First-principles data

formula, symmetry, method, remark, net magnetic moment μ [μB/atom]
Ga3TlO6, Pna21, r²SCAN, -, 0.00
Al7Ga7YbSiAs16, C2, HSE06, -, 0.00
MoSn30RbSe32, P1, r²SCAN+rVV10, the magnetic order is undecided, 0.05
Al2MoTi, I4/mmm, r²SCAN, -, 0.00
InLi3O3, P1, r²SCAN+rVV10, -, 0.00
GaSc3Bi4Ba8O24, Pm-3m, r²SCAN, -, 0.00
Th5N6, Cmcm, r²SCAN, -, 0.00
LiSrSb, P63/mmc, r²SCAN, -, 0.00
VCr3MgLiO8, R3m, r²SCAN+U, -, 0.00
Hf2Na4Si3O12, R-3c, r²SCAN, -, 0.00
Al3BN4, Cm, r²SCAN+rVV10, -, 0.00
NbTa2Te2, I4/mmm, r²SCAN+rVV10, -, 0.00
MgWO4·H2O, C2/c, r²SCAN, -, 0.00
Sn5Ni25CsTe10, P4/m, r²SCAN+rVV10, -, 0.00
Pt2Gd4N, Fd-3m, r²SCAN, -, 4.26
GaCo35Y11CeB24, Amm2, r²SCAN, the magnetic order is undecided, 0.05